DFT (r2SCAN) run on Y3Ni (space group No. 62), non-spin-polarized finished: density ρ = 5.09 g/cm³, cohesive energy per atom = 4.45 eV per atom, N(E_F) = 0.961 per eV per atom
DFT (r2SCAN) run on TlBi2CuS4 (space group No. 36) finished: density ρ = 6.74 g/cm³, energy relative to competing phases = 13 meV/atom, cohesive energy per atom = 3.21 eV per atom
r2SCAN+rVV10 run on Au2InGa2Sn (space group No. 160) finished: density ρ = 9.97 g/cm³, cohesive energy per atom = 3.48 eV per atom, N(E_F) = 0.33 per eV per atom
DFT (r2SCAN) run on PtBeSi (space group No. 62) finished: density ρ = 9.73 g/cm³, cohesive energy per atom = 5.27 eV per atom, N(E_F) = 0.166 per eV per atom
r2SCAN+rVV10 run on Pt2AuBi6 (space group No. 8) finished: density ρ = 12.93 g/cm³, energy relative to competing phases = 53 meV/atom, cohesive energy per atom = 3.61 eV per atom, N(E_F) = 0.44 per eV per atom
r2SCAN+rVV10 run on PaIn3 (space group No. 221) finished: density ρ = 9.72 g/cm³, cohesive energy per atom = 3.95 eV per atom, N(E_F) = 1.127 per eV per atom
DFT (r2SCAN) run on Ba2CuO2Cl (space group No. 166) finished: density ρ = 4.48 g/cm³, energy relative to competing phases = -39 meV/atom, cohesive energy per atom = 4.85 eV per atom
DFT (r2SCAN) run on LiAlO2 (space group No. 122) finished: density ρ = 2.72 g/cm³, cohesive energy per atom = 5.65 eV per atom; vs measured: LiAlO2 (γ, P41212): density 2.55 g/cm³
r2SCAN+rVV10 run on Na5IO6 (space group C2/m) finished: density ρ = 3.89 g/cm³, energy relative to competing phases = -199 meV/atom, cohesive energy per atom = 3.53 eV per atom
DFT (r2SCAN) run on B2 RhAl (space group Pm-3m), no spin finished: density ρ = 8.18 g/cm³, cohesive energy per atom = 5.68 eV per atom, N(E_F) = 0.214 per eV per atom; vs measured: RhAl (Pm-3m): density 8.1 g/cm³ (X-ray)
DFT-PBEsol run on HfNi2Si2 (space group No. 139) finished: density ρ = 8.83 g/cm³, N(E_F) = 0.49 per eV per atom
DFT (r2SCAN) run on ZnBeO2 (space group No. 122) finished: density ρ = 4.91 g/cm³, energy relative to competing phases = 43 meV/atom, cohesive energy per atom = 4.98 eV per atom